First-principles data

## gas-phase dissociation SnMe2(SiH3)⁻ → SnMe2⁻ + SiH3
ωB97M-V//ωB97X-D3(BJ) results
remark: not checked against measurements
E_diss at 0 K: 2.84 eV

## gas-phase fragmentation reaction [IrCl2(OH)]⁺ → [OH]⁺ + IrCl2
ωB97M-V//ωB97X-D3(BJ) results
remark: not checked against measurements
E_diss at 0 K: 6.21 eV

## the gas-phase dissociation SeH(OEt)⁻ → Se(OEt) + H⁻
ωB97M-V//ωB97X-D3(BJ) results
remark: not checked against measurements
E_diss at 0 K: 2.73 eV

## gas-phase dissociation tBuOH⁺ → CH3C(CH2)(CH3)OH⁺ (rearranged) + H, parent molecule: tert-butanol
ωB97M-V//ωB97X-D3(BJ) results
remark: not checked against measurements
E_diss at 0 K: 0.49 eV